DFT results

Calculations on a (001)-oriented intermetallic Au2AgSn surface (Cmcm, #63) (film 9.8 angstroms in thickness) with PBEsol yield a surface energy of 0.66 J/m2.